Simulation summary

With r2SCAN on HSE06 geometries, we obtain for the Zr_Y–Zr_Y complex in cubic Y2O3 (charge -1, spin 1/2, on the Y site with 6 O at a mean 2.28 Å and the Y site with 6 O at a mean 2.28 Å, about C1 symmetry, nucleus: Y with 6 O at 2.25 to 2.36 Å, 3.76 Å from the atom with the most spin) (remark: hardly checked against measurements for such a metal; the isotropic part lacks core polarization) an isotropic hyperfine constant a of yttrium-89 of -1.17 MHz and a ⁸⁹Y uniaxial hyperfine constant (A∥ − a_iso)/2 of -1.51 MHz.